DFT results

We ran HISS on V_O–S complex near the a-HfO2/a-In3GaZn2O8 interface (at a depth of 0.1 Å in amorphous HfO2 from interface 1) (remark: one site in one model; a metastable level in HSE06; the glass itself may hold the carrier; the defect moves or rebonds away from this site; includes a wider rearrangement of the stack; the same calculation in HSE06 missed its lab check) and found that its transition level above valence band of amorphous In3GaZn2O8 (+6/+5) is 2.60 eV. When C substituting for O near the a-Al2O3/a-In3GaZn2O8 interface (at a depth of 5.3 Å in amorphous In3GaZn2O8 from interface 1) is calculated with TASK (remark: one site in one model; one charge is only metastable; the glass itself may hold the carrier; includes a wider rearrangement of the stack; the same calculation in HSE06 missed its lab check), the transition level above valence band of amorphous In3GaZn2O8 (+5/+4) is -0.16 eV.